Calculations on Br/HfN(100) adlayer system with atomic Br on the mixed Hf/N termination (1.03 nm² of surface per periodic cell) with optB88-vdW//rev-vdW-DF2 (remark: not checked against measurements; lies above a mixture of thinner and denser layers in rev-vdW-DF2; the program warned about an electronic state) yield an E$_{f}$ per adsorbate at 6.8 nm⁻² (average, referenced to Br$_{2}$(g)) of -2.76 eV.
With optB88-vdW//rev-vdW-DF2, we obtain for an adlayer of CH$_{3}$O on Al-terminated γ-TiAl(110) (1.37 nm² of surface per periodic cell) (remark: not checked against measurements; the surface itself rearranges; at best metastable in rev-vdW-DF2; may be far too high, as forms that rebuild the surface were set aside) an adlayer energy of formation normalized per adsorbate, 11.7 adsorbates per nm², reference gases CH$_{4}$, H$_{2}$O and H$_{2}$ of -0.06 eV and an adlayer energy of formation normalized per adsorbate, 13.1 adsorbates per nm², reference gases CH$_{4}$, H$_{2}$O and H$_{2}$ of 0.18 eV.